Compound; Space group; Case; Functional; Remark; Result
V_O defect in amorphous Ga-Zn oxide, Ga/Zn = 1/5; -; sample-averaged value; HSE06 + transition-state theory with r2SCAN prefactors; "a learned potential made the glass; not checked against measurements"; log₁₀ Dq (cm² s⁻¹), q = +2, at 100 °C -22.4
Si(110), with one H on each top Si atom; -; etch step (*Si)(*SiH)2SiBr + Br(g) → (*SiH)2SiBr2 + *Si• (Br• breaking the Si-Si back bond), 1.25 nm² cell; r2SCAN+rVV10; "the etchant has already bound at the start; the saddle may be that of another motion; without the halogen atom's spin-orbit coupling"; ZPE correction to ETS (referenced to separated reactants) -0.01 eV
vitreous ZrSiO₄; -; one H2 molecule, at rest in the deepest energy well of a single cell, centered 2.33 Å from the closest atom of the undisturbed matrix, with a closest contact of 2.07 Å between H and O; r2SCAN+rVV10; a learned potential made the glass; "net molecular charge (Bader) -0.01 e; molecular bond length d 0.753 Å; maximum displacement d_max of any glass atom 0.19 Å; strain energy stored in the glass 0.06 eV"
the aqueous reaction H2O + Al(OH)2(PH2)(H2O) → PH3 + Al(OH)3(H2O); -; undissociated molecules at 1 mol/L in pure water, no explicit solvent; DLPNO-CCSD(T)/CBS//B3LYP-D4 plus ωB97M-V/SMD solvation; checked against only a few measurements; G(products) − G(reactants) at 25 °C -93.1 kJ mol⁻¹
monoclinic ZrO2; P21/c; N on O's site next to Sc on Zr's site, charge +4, at a 3-fold site of O, C1 symmetry, local vibrational mode: the highest of 2; r²SCAN; "its lab check passed, but had no case like this; the structure may be metastable in r2SCAN"; harmonic wavenumber shift Δν for ¹⁵N-for-¹⁴N substitution at the defect's nitrogen atom -22.5 1/cm
fluorinated m-ZrO₂(1̄11), F areal density 18.0 × 10¹⁴ cm⁻²; -; "reaction Zr* + 4 F* + pyridine(g) → Zr vacancy + ZrF4(py)(g) (py = pyridine) at a top Zr atom (originally bonded to 6 F; already out on the surface, 6.4 Å from its lattice site), reconstructed surface, 1.33 nm² cell"; RPBE//r2SCAN+rVV10; "not checked against measurements; the surface has many rebuilt forms, and lower ones may exist; the surface is metastable, as it has a lower form"; overall reaction energy per removed atom 0.26 eV
W on Hf's site near the interface of monoclinic HfO2(001) on amorphous SiO2; -; site bonded to 7 O atoms, 1.1 Å on the monoclinic HfO₂ side of interface 2; HSE06; "one site in one model; this method missed its lab check"; "defect effective U parameter centered on charge state +1 0.65 eV; defect effective U parameter centered on charge state 0 1.37 eV"
amorphous In-Ga-Zn oxide (In:Ga:Zn = 2:3:1); -; "O vacancy with one H 6.0 Å away (charge 0; as H on metal; the missing O was bonded to 1 In and 2 Ga; the metals nearest to the vacant site are In at 2.0 Å, Zn at 2.2 Å, Ga at 2.5 Å, Ga at 3.0 Å and In at 3.1 Å)"; HSE06 on r2SCAN geometries; "not checked against measurements; a learned potential made the glass; this form is never the stable one in HSE06"; "standard deviation of the complete electron paramagnetic resonance line shape from hyperfine coupling to indium, gallium and hydrogen nuclei 471.1 mT; residual In, Ga and H hyperfine-induced ESR width without the dominant nucleus (SD of the full spectrum about its centre) 23.2 mT; spin delocalization (participation ratio, fraction of the ~170-atom cell) 0.033"
α-cristobalite SiO2(101) with 4.9 single silanols per nm²; -; "band of the O-H stretch of hydrogen-bonded OH bonded to Si (the lower in wavenumber of 2 such; one mode per cell) at the reacting site after the step O-MoCl4* + H2O → O-MoCl3(OH)* + HCl (earlier: MoCl5 binds at O-H and loses Cl as HCl), 1.6 nm² cell"; r2SCAN+rVV10; "such values missed their lab check in r2SCAN+rVV10; the product may have lower forms"; "ω_harm 3582 1/cm; harmonic frequency ω of the deuterated analog (D for H) 2607 1/cm"
a shorted capacitor of wurtzite Al0.86B0.14N (0001) between N-ended WN(0001) electrodes; -; 8 cation planes thick, ordered alloy with zigzag chains of the rarer cation, NiAs-type WN strained to fit the film, abrupt single-domain model; r2SCAN+rVV10; "the same calculation in HSE06 missed its lab check; the electrode is strained by up to 5.5%; an electrode reconstructed"; "conduction-band offset from the electrode Fermi level (P away from the interface) 4.25 eV; electron barrier Φe at the interface with positive bound polarization charge 4.77 eV; hole barrier height for polarization directed away from the interface 0.90 eV; p-type SBH (polarization into the interface) 0.38 eV"
a single V adatom on Ir(100); -; -; RPBE; the same calculation in r2SCAN+rVV10 missed its lab check on metal adatoms; E_ads (vs. isolated atom, negative = bound) -5.779 eV
stack of HfO₂ (monoclinic, (010) orientation) between TiN(001) electrodes with its oxygen content raised by 7.5 atoms/nm²; -; "Ti atom (bonded to 3 O at 1.92 to 2.19 Å and 3 N at 2.12 to 2.25 Å; bonded to the added O; 0.4 Å outside the electrode's outer plane) at O on N's site (0.3 Å into the electrode from the electrode's outer plane) in a stack"; PBEsol ΔSCF on r2SCAN geometries; "atoms' shifts narrowly missed their lab check; one small model of the interface"; "Ti 2p3/2 BE (vs. EF, calibrated to one measured line) 456.64 eV; Ti 2p XPS peak shift on the binding-energy scale, measured from the mean position inside the defect-free electrode 1.07 eV; Ti 2p core-level shift in the initial-state approximation, relative to the average for atoms inside the electrode in the absence of the defect 1.05 eV; final-state (FS) part of the titanium 2p photoemission shift from the average line inside the electrode before the defect is introduced 0.02 eV"
3C-SiC; -; Mg substitutional on C, charge q = 0, off-site relaxation of Mg, quasi-interstitial beside the vacant site; PBEsol; from a small supercell, whose images affect the defect strongly; "distance r(Mg–C) to the 3 nearest C atoms adjacent to Mg or to its site before relaxation 2.11 Å; k_stretch(Mg–C) for the 3 nearest C neighbouring Mg or its starting site 5.4 eV/Å²; distance r(Mg–Si) to the 3 nearest Si atoms adjacent to Mg or to its site before relaxation 2.27 Å; k_stretch(Mg–Si) for the 3 nearest Si neighbouring Mg or its starting site 11.4 eV/Å²; distance r(Mg–Si) to the 4th nearest Si (counting atoms neighbouring Mg or its site before relaxation) 2.81 Å; k_stretch(Mg–Si) for the 4th closest Si to Mg among those adjacent to it or to its initial site 1.4 eV/Å²"
amorphous HfO2 with 6.7 F per nm²; -; "C atom (bonded to 3 H and Si; one of 3 alike) of intact adsorbed SiMe3Cl, coverage 0.84 per nm²"; r2SCAN on r2SCAN+rVV10 geometries; "one small patch, and a learned potential made the glass; the surface is metastable, as it has a lower form"; "Bader effective charge of carbon in the ground state -0.70 e; atoms-in-molecules (AIM) charge on C with the core vacancy present and its charge counted -1.40 e; adsorbate Bader electron gain in the core-hole state (overstates charge transfer) 0.06; initial-state ΔBE(C 1s) range across like atoms (max − min) 0.46 eV"
a-GaZnO (Ga:Zn = 2:1); -; "O atom (bonded to 2 Ga; 3.42 Å from the defect) at an O vacancy with one H 2.2 Å away (charge -1; as H on metal; the missing O was bonded to 2 Ga and 1 Zn; the metals nearest to the vacant site are Ga at 1.2 Å, Zn at 1.9 Å, Ga at 2.4 Å, Ga at 2.7 Å and Zn at 3.1 Å)"; LAK on r2SCAN geometries; "such values missed their lab check; a learned potential made the glass; metals trap two of the electrons"; C_Q(¹⁷O) 4.44 MHz
Al1 N1; -; Mg substitutional on Al next to a Mg substitutional on Al, charge 0, spin 1, about Cs symmetry, nucleus: Al with 4 N at 1.89 to 1.90 Å, 5.76 Å from the atom with the most spin; HSE06; the isotropic part lacks core polarization; "smallest-magnitude principal component of A(²⁷Al) 4.00 MHz; intermediate-magnitude principal value of the ²⁷Al hyperfine tensor 4.05 MHz; principal ²⁷Al hyperfine coupling of largest magnitude 4.80 MHz"